Computed values

formula  symmetry  theory  D(E) averaged from about 0.4 eV below to about 0.4 eV above EF [states/eV per atom]
HfSr2H8  C2/m  optB88-vdW  0.120
W4VGe3  I4/mcm  r2SCAN  0.496